Si₂CN₄ in Aea2, #41, Sc dopant on a Si site (Sc(Si)) by DD-RSH-CAM (remark: less sure for a partly filled d or f shell; this method missed its lab check) -> transition level above valence band (0/-1) 1.58 eV, transition level below conduction band (0/-1) 5.88 eV
monoclinic ZrO2 in P21/c, Pt on Zr's site, net spin 1 μB at charge -3 and 0 μB at charge -4, in a metastable form at charge -4 by hybrid DFT (HSE06) (remark: one charge is never the lowest (negative U); it has rearranged away from the named sites) -> transition level above valence band (-3/-4) 4.56 eV, transition level below conduction band (-3/-4) 0.73 eV